Simulation summary

crystal & system & theory & remark & initial-state part of the Sb 3d5/2 shift (relative to Sb bonded to 3 Si in gaseous Sb(SiMe3)3) [eV] \\
\hline
(101) surface of α-cristobalite SiO₂ with a single-silanol density of 4.9 nm⁻² & Sb atom (in C6H18ClGaSbSi2; bonded to Ga and 2 Si) of the adsorbed product of the step O-GaCl2* + Sb(SiMe3)3 → O-GaCl(Sb(SiMe3)2)* + SiMe3Cl (earlier: GaCl3 monomer binds at O-H and loses Cl as HCl), coverage 0.61 × 10¹⁴ cm⁻² & r²SCAN ΔSCF on r²SCAN+rVV10 geometries & not checked against measurements; the product may have lower forms & 1.02 \\